First-principles data

Formula & Space group & Method & Magnitude of the H quadrupole coupling constant [MHz] & Highest nuclear quadrupole resonance frequency of hydrogen [MHz] \\
\hline
sodium hexahydroxostannate(IV) & R-3 & r²SCAN+rVV10 & 0.294 & 0.225 \\